## In2BAlN4 in Pm
PBEsol results
average volume per atom: 12 Å³/atom

## VHf2NbC4 in Pmmm
r2SCAN results
DOS within ~0.2 eV of E_F: 0.374 states/eV per atom

## SnPt2S2Te3Se, sheet
vdW-DF-cx results
electron effective mass: 0.93 m_0

## PbSiO3 in Pm-3m, biaxially strained by -1.6% in the (111) plane
GLLB-SC results
directional harmonic mean hole mass ⟨1/m_h*⟩⁻¹: 0.591 m_0